Formula & Symmetry & Functional & Result \\
\hline
BaCa2Ti2H14 & I4/mmm & r2SCAN & shear modulus μ 40.7 GPa; E 99.3 GPa; Poisson's coefficient ν 0.22; density 2.96 g/cm³; inverse volume compressibility 58.3 GPa; universal anisotropy index (5G_V/GR + KV/KR − 6) 0.11 \\
Ca3MnGa3Ge2 & P-62m & r2SCAN & 4s orbital population per Ge atom (occupied states) 1.5; occupied Ge 4s band centre relative to EF -8.17 eV; 4p orbital population per Ge atom (occupied states) 3.5; occupied Ge 4p band centre relative to EF -2.04 eV \\